tetragonal MgLa3Y2 intermetallic (space group P4/mmm, tetragonal), (101)-oriented surface, t_film = 10.6 Å | MACE-MPA-0 (machine-learned potential) | γ_surf: 0.77 J m-2
monoclinic Fe2ScYCGe2 (space group Cm, monoclinic) | PBEsol | incompressibility: 135 GPa
(010) monoclinic HgAg2GeS3Te surface (space group Cm, monoclinic), t_film = 12.0 Å | WC | ionization potential: 5.64 eV
cubic Mn3Ir intermetallic (space group Pm-3m, cubic), (111)-oriented surface, t_film = 4.1 Å | r2SCAN (remark: doubtful) | E_vac − E_F: 3.99 eV
Ni2AgAl3 (space group P3m1), (11-20) surface, 5.6 Å film | EAM (force field) | γ_surf: 1.25 J m-2
Zr3TiSeTe7 (space group P3m1) | HSE12 | electronic density of states near the Fermi level (within about 0.4 eV): 0.196 states/eV per atom
Fe2Al (space group I41/amd), (001) surface, 16.7 Å film | PBEsol | electronic density of states near the Fermi level (within about 0.2 eV): 0.797 states/eV per atom | degree of spin polarisation around E_F: -44.89 % | maximum local spin moment: 2.295 μ_B
AlZr3C2 MAX phase, N dopant on a C site, substituted fraction x = 1/16 | HSE12s | electronic density of states near the Fermi level (within about 0.4 eV): 0.221 states/eV per atom
stannite-type SnZnCu2Se4, Mn dopant on a Cu site, substituted fraction x = 1/8 | PBEsol | substitution energy: 0.33 eV
monoclinic ScNiAl4 intermetallic (space group P2_1/m, monoclinic) | MACE-MPA-0 (machine-learned potential) | E_form: -0.50 eV/atom
tetragonal MgIn4Ga4 intermetallic (space group I4/mmm, tetragonal), (001)-oriented surface, t_film = 7.1 Å | r2SCAN | calculated bandgap energy: 0.00 eV
ScRuPtSn (space group I-4m2), (100) surface, 8.6 Å film | optB88-vdW (remark: doubtful: it includes the strain energy of another functional's geometry) | γ_surf: 1.57 J m-2
AuAg5Zn6 (space group C2/m), (100) surface, 13.5 Å film | HSE06 | electronic density of states near the Fermi level (within about 0.2 eV): 0.251 states/eV per atom
(010) monoclinic HgAg2GeSSe3 surface (space group Cm, monoclinic), t_film = 8.3 Å | PBEsol | γ_surf: 0.32 J m-2
orthorhombic Ru3Ir intermetallic (space group Pmmn, orthorhombic), (100)-oriented surface, t_film = 6.4 Å | WC | calculated bandgap energy: 0.00 eV
orthorhombic Mg2YNi intermetallic (space group Cmcm, orthorhombic), (110)-oriented surface, t_film = 11.1 Å | LDA (remark: doubtful: it includes the strain energy of another functional's geometry) | γ_surf: 1.25 J m-2